Simulation summary

With r2SCAN meta-GGA, we obtain for ZnZrNb<sub>2</sub>O<sub>8</sub> (P2, monoclinic) a rms displacement along one axis at 0 K (Zn) of 0.045 Å, a rms displacement along one axis at 0 K (Zr) of 0.035 Å, a rms displacement along one axis at 0 K (Nb) of 0.033 Å and a rms displacement along one axis at 0 K (O) of 0.056 Å.
Calculations on CaMo<sub>2</sub>O<sub>4</sub> (Fd-3m, cubic) with r2SCAN+U yield a rms displacement along one axis at 0 K (Ca) of 0.047 Å, a rms displacement along one axis at 0 K (Mo) of 0.034 Å and a rms displacement along one axis at 0 K (O) of 0.055 Å.
Calculations on BaRhAsO<sub>6</sub> (P312, trigonal) with r2SCAN meta-GGA yield a rms displacement along one axis at 0 K (Ba) of 0.039 Å, a rms displacement along one axis at 0 K (Rh) of 0.031 Å, a rms displacement along one axis at 0 K (As) of 0.035 Å and a rms displacement along one axis at 0 K (O) of 0.056 Å.
With r2SCAN meta-GGA, we obtain for SrRuOsO6 (P312) a rms displacement along one axis at 0 K (Sr) of 0.042 Å, a rms displacement along one axis at 0 K (Ru) of 0.032 Å, a rms displacement along one axis at 0 K (Os) of 0.028 Å and a rms displacement along one axis at 0 K (O) of 0.056 Å.
Calculations on Ag<sub>2</sub>SnTe<sub>3</sub> (Cmc2<sub>1</sub>, orthorhombic) with r2SCAN+rVV10 yield a rms displacement along one axis at 0 K (Ag) of 0.056 Å, a rms displacement along one axis at 0 K (Sn) of 0.043 Å and a rms displacement along one axis at 0 K (Te) of 0.045 Å.
Calculations on FeSi<sub>4</sub>P<sub>4</sub> (P1, triclinic) with r2SCAN meta-GGA yield a rms displacement along one axis at 0 K (Fe) of 0.035 Å, a rms displacement along one axis at 0 K (Si) of 0.046 Å and a rms displacement along one axis at 0 K (P) of 0.044 Å.
With r2SCAN meta-GGA, we obtain for ordered Sc<sub>0.25</sub>Ga<sub>0.75</sub>N (Cm, monoclinic) a rms displacement along one axis at 0 K (Sc) of 0.040 Å, a rms displacement along one axis at 0 K (Ga) of 0.036 Å and a rms displacement along one axis at 0 K (N) of 0.051 Å.
Calculations on Sc2Si3 (Fdd2) with r2SCAN meta-GGA yield a rms displacement along one axis at 0 K (Sc) of 0.044 Å and a rms displacement along one axis at 0 K (Si) of 0.051 Å.
With r2SCAN+U, we obtain for Zn<sub>2</sub>VO<sub>4</sub> (C2/m, monoclinic) a rms displacement along one axis at 0 K (Zn) of 0.045 Å, a rms displacement along one axis at 0 K (V) of 0.040 Å and a rms displacement along one axis at 0 K (O) of 0.056 Å.
Calculations on Bi<sub>12</sub>MnO<sub>20</sub> (C2, monoclinic) with r2SCAN+U yield a rms displacement along one axis at 0 K (Bi) of 0.034 Å, a rms displacement along one axis at 0 K (Mn) of 0.042 Å and a rms displacement along one axis at 0 K (O) of 0.064 Å.
Calculations on SrFeRuO<sub>6</sub> (P312, trigonal) with r2SCAN+U yield a rms displacement along one axis at 0 K (Sr) of 0.042 Å, a rms displacement along one axis at 0 K (Fe) of 0.037 Å, a rms displacement along one axis at 0 K (Ru) of 0.033 Å and a rms displacement along one axis at 0 K (O) of 0.057 Å.
With r2SCAN meta-GGA, we obtain for AgV<sub>2</sub>O<sub>6</sub> (P-1, triclinic) a rms displacement along one axis at 0 K (Ag) of 0.037 Å, a rms displacement along one axis at 0 K (V) of 0.038 Å and a rms displacement along one axis at 0 K (O) of 0.058 Å.